DFT results

PBE gives the (10-11) surface of heazlewoodite (trinickel disulfide) (4.1 Å film) a surface energy γ of 0.7 J m-2.
r2SCAN gives a sheet of VS2 (R-3m) (2 layers) a WF of 5.6 eV.